Simulation summary

## Co2NiPt3 (P-3m1), (0001) surface, slab: large
DFT (r2SCAN) results
DFT-r2SCAN adsorption energy of atomic oxygen: 1.72 eV

## Al2GeTe2 (P3m1, #156), neutral point defect Va_Te, Te-rich
r2SCAN+rVV10 results
defect formation enthalpy ΔHf: 3.07 eV